DFT results

We ran r²SCAN shifted to the HSE06 gap on Ca3SiAs4 [Pnma] and found that its zero-frequency electronic refractive index is 3.42, its ion-clamped dielectric constant is 11.7, its n at 589 nm is 4.83, its birefringence in the long-wavelength limit is 0.348, its double refraction for 589 nm light is 0.763 and its direct-transition absorption onset at α = 1 × 10⁴ cm⁻¹ is 1.87 eV.